{"formula": "cubic TiCH", "sg": "F-43m", "xc": "r2SCAN meta-GGA", "magnetization M [μ_B/atom]": 0.0}
{"formula": "orthorhombic bismuth sodium titanate", "sg": "Amm2", "xc": "r2SCAN meta-GGA", "magnetization M [μ_B/atom]": 0.0}
{"formula": "orthorhombic ThRhPd₂", "sg": "Cmcm", "xc": "r2SCAN meta-GGA", "magnetization M [μ_B/atom]": 0.0}
{"formula": "TlPb3Se3F", "sg": "P3m1", "xc": "rev-vdW-DF2", "magnetization M [μ_B/atom]": 0.0}
{"formula": "monoclinic Rb₄K₆Tl₅Cl₁₅", "sg": "C2/m", "xc": "r2SCAN meta-GGA", "magnetization M [μ_B/atom]": 0.0}
{"formula": "hexagonal CaY₂Ga₆", "sg": "P6/mmm", "xc": "r2SCAN meta-GGA", "magnetization M [μ_B/atom]": 0.0}
{"formula": "K3Nb(O2)4", "sg": "I-42m", "xc": "r2SCAN meta-GGA", "magnetization M [μ_B/atom]": 0.0}
{"formula": "rhombohedral silver hexafluorophosphate", "sg": "R-3", "xc": "r2SCAN+rVV10", "magnetization M [μ_B/atom]": 0.0}
{"formula": "monoclinic RbC₂O₂", "sg": "C2/m", "xc": "r2SCAN meta-GGA", "magnetization M [μ_B/atom]": 0.0}
{"formula": "orthorhombic Ca₂AuN", "sg": "Cmcm", "xc": "r2SCAN+rVV10", "magnetization M [μ_B/atom]": 0.0}
{"formula": "YB3O6", "sg": "P1", "xc": "r2SCAN meta-GGA", "magnetization M [μ_B/atom]": 0.0}
{"formula": "orthorhombic rubidium zirconate", "sg": "Cmcm", "xc": "r2SCAN+rVV10", "magnetization M [μ_B/atom]": 0.0}
{"formula": "tetragonal Ba₂MnZn₂As₂O₂", "sg": "I4/mmm", "xc": "r2SCAN meta-GGA", "remark": "the magnetic order is undecided", "magnetization M [μ_B/atom]": 0.0}
{"formula": "rhombohedral Tl₂SrO₂", "sg": "R-3m", "xc": "HSE06 hybrid DFT", "magnetization M [μ_B/atom]": 0.0}
{"formula": "rhombohedral Nb₄C₂PS₂", "sg": "R3m", "xc": "r2SCAN+rVV10", "magnetization M [μ_B/atom]": 0.0}
{"formula": "cubic Mg₃AsH", "sg": "Pm-3m", "xc": "r2SCAN meta-GGA", "magnetization M [μ_B/atom]": 0.0}
{"formula": "trigonal Ca₄Bi₂Te₃Br₂", "sg": "P-3m1", "xc": "r2SCAN+rVV10", "magnetization M [μ_B/atom]": 0.0}
{"formula": "rhombohedral Sc₂BiAs", "sg": "R-3m", "xc": "r2SCAN meta-GGA", "magnetization M [μ_B/atom]": 0.0}
{"formula": "CdSn9Sb2O24", "sg": "P2", "xc": "r2SCAN meta-GGA", "magnetization M [μ_B/atom]": 0.0}
{"formula": "rhombohedral Al₃AsS₆", "sg": "R3", "xc": "r2SCAN meta-GGA", "magnetization M [μ_B/atom]": 0.0}
{"formula": "monoclinic BiSb(PO₄)₂", "sg": "Pm", "xc": "r2SCAN meta-GGA", "magnetization M [μ_B/atom]": 0.0}
{"formula": "Li2La2Ge2I3", "sg": "P-3m1", "xc": "r2SCAN+rVV10", "magnetization M [μ_B/atom]": 0.0}
{"formula": "orthorhombic KLi₂As", "sg": "Pmmn", "xc": "GGA-PBE", "magnetization M [μ_B/atom]": 0.0}
{"formula": "tetragonal Li₅SrIr₂", "sg": "P4/mmm", "xc": "r2SCAN meta-GGA", "magnetization M [μ_B/atom]": 0.0}
{"formula": "monoclinic SnBrCl", "sg": "P2₁/c", "xc": "r2SCAN+rVV10", "magnetization M [μ_B/atom]": 0.0}
{"formula": "Cs4GeSi2Te6", "sg": "P1", "xc": "r2SCAN meta-GGA", "magnetization M [μ_B/atom]": 0.0}
{"formula": "tetragonal NiIrBe₃", "sg": "I4mm", "xc": "r2SCAN meta-GGA", "magnetization M [μ_B/atom]": 0.0}
{"formula": "tetragonal CuAu₂NbS₄", "sg": "P-42m", "xc": "r2SCAN meta-GGA", "magnetization M [μ_B/atom]": 0.0}
{"formula": "cubic NbTc", "sg": "Pm-3m", "xc": "r2SCAN meta-GGA", "magnetization M [μ_B/atom]": 0.0}
{"formula": "triclinic CuMoF₆", "sg": "P-1", "xc": "r2SCAN+U", "magnetization M [μ_B/atom]": 0.1}
{"formula": "cubic Li₂InSb", "sg": "Fm-3m", "xc": "r2SCAN+rVV10", "magnetization M [μ_B/atom]": 0.0}
{"formula": "rhombohedral Sr₃Au₂Te₂", "sg": "R-3m", "xc": "r2SCAN meta-GGA", "magnetization M [μ_B/atom]": 0.0}